{"compound": "orthorhombic Cd₂O₄Sn", "system": "Be_Sn defect, 1 in 4", "method": "r²SCAN", "substitution energy [eV]": 3.5}
{"compound": "Pt₇Sr₃Zn₂", "space_group": "C2/m, #12", "system": "Ga_Zn defect, 1 in 6", "method": "HSE", "substitution energy [eV]": -0.5}
{"compound": "HgLi₂SnTe₄", "space_group": "I4̄2m, #121", "system": "Au_Hg defect, 1 in 4", "method": "DFT-LDA", "remark": "doubtful: it includes the strain energy of another functional's geometry", "substitution energy [eV]": 1.4}
{"compound": "Hf₂Mg₂Pt₃", "space_group": "R3̄m, #166", "system": "Zr_Hf defect, 1 in 8", "method": "PET-OMat-S (machine-learned potential)", "substitution energy [eV]": 0.1}
{"compound": "Y4Rh3Pt", "space_group": "P4/mmm", "system": "Pd substituting for Pt, 1 in 4", "method": "OFR2", "remark": "doubtful: it includes the strain energy of another functional's geometry", "substitution energy [eV]": 0.7}
{"compound": "Li₂Tl", "space_group": "Cmcm, #63", "system": "In_Tl defect, 1 in 12", "method": "HSE", "remark": "doubtful: it includes the strain energy of another functional's geometry", "substitution energy [eV]": -0.2}
{"compound": "HfInPd", "space_group": "P31m, #157", "system": "Hg_In defect, 1 in 9", "method": "PET-MAD-S 1.6 (machine-learned potential)", "substitution energy [eV]": 0.4}
{"compound": "CdAs2", "space_group": "I4122", "system": "W substituting for Cd, 1 in 8", "method": "r²SCAN", "substitution energy [eV]": 3.7}
{"compound": "Ba₃CaO₉Rh₂", "space_group": "P3̄m1, #164", "system": "Ni_Rh defect, 1 in 4", "method": "GGA-PBEsol", "substitution energy [eV]": 1.1}
{"compound": "Ca₂PtRh₃", "space_group": "R3̄m, #166", "system": "Ni_Rh defect, 1 in 12", "method": "optB88-vdW", "remark": "doubtful: it includes the strain energy of another functional's geometry", "substitution energy [eV]": 0.2}
{"compound": "BaGaS₄Sb", "space_group": "P2₁/m, #11", "system": "Zn_Ga defect, 1 in 4", "method": "PET-OMat-S (machine-learned potential)", "substitution energy [eV]": 1.1}
{"compound": "Y2NiGe6", "space_group": "Pm", "system": "La substituting for Y (10-fold site), 1 in 8", "method": "r2SCAN+SOC", "remark": "doubtful: it includes the strain energy of another functional's geometry", "substitution energy [eV]": 0.1}
{"compound": "STi", "space_group": "P6̄m2, #187", "system": "P_S defect, 1 in 27", "method": "r2SCAN+D3(BJ)", "substitution energy [eV]": 1.1}
{"compound": "In4Ga3As3Sb4", "space_group": "P1", "system": "Te substituting for As (next to 4 In), 1 in 6", "method": "r²SCAN", "remark": "doubtful", "substitution energy [eV]": 0.4}
{"compound": "Ga₈N₅P₃", "space_group": "P3m1, #156", "system": "C_N defect (site 1 of 5), 1 in 15", "method": "GGA-PBEsol", "substitution energy [eV]": 1.7}
{"compound": "Ba₂Ga₄Pd₃Pt", "space_group": "C222, #21", "system": "Ag_Pd defect (5-fold site), 1 in 9", "method": "GGA-PBEsol", "substitution energy [eV]": 0.9}
{"compound": "Ge5Si2C9", "space_group": "P1", "system": "Sb substituting for Ge (site 2 of 5), 1 in 15", "method": "GGA-PBEsol", "substitution energy [eV]": 1.3}
{"compound": "Al₂ScSi", "space_group": "P4/mmm, #123", "system": "In_Al defect, 1 in 16", "method": "DFT-LDA", "remark": "doubtful: it includes the strain energy of another functional's geometry", "substitution energy [eV]": 0.4}
{"compound": "MgS₂Se₂Zn₃", "space_group": "P3m1, #156", "system": "Al_Zn defect (site 4 of 6), 1 in 18", "method": "r²SCAN", "remark": "doubtful", "substitution energy [eV]": 1.1}
{"compound": "LaGa6Al", "space_group": "P4/mmm", "system": "Hg substituting for Ga (next to 2 Al and 3 Ga), 1 in 24", "method": "r2SCAN+SOC", "remark": "doubtful: it includes the strain energy of another functional's geometry", "substitution energy [eV]": 0.2}
{"compound": "CCoPdY₂", "space_group": "P4/mmm, #123", "system": "Zn_Pd defect, 1 in 6", "method": "r2SCAN+rVV10", "substitution energy [eV]": 0.8}
{"compound": "H₂O₂Sr", "space_group": "Pnma, #62", "system": "K_Sr defect, 1 in 8", "method": "PET-OMat-S+D3(BJ) (machine-learned potential)", "substitution energy [eV]": 4.1}
{"compound": "Br₆CsIn₂Y", "space_group": "R3, #146", "system": "Cl_Br defect (site 1 of 2), 1 in 18", "method": "WC", "remark": "doubtful: it includes the strain energy of another functional's geometry", "substitution energy [eV]": -0.3}
{"compound": "Al₃As₇Ga₄", "space_group": "Imm2, #44", "system": "Si_As defect (site 4 of 7), 1 in 14", "method": "DFT-LDA", "remark": "doubtful: it includes the strain energy of another functional's geometry", "substitution energy [eV]": 1.4}